1. MgCu3O4 (space group Pm-3m): r²SCAN (remark: doubtful: the cell and its end members may not have kept one structure) mixing energy relative to MgO and CuO in the Fm-3m structure -20.74 meV per atom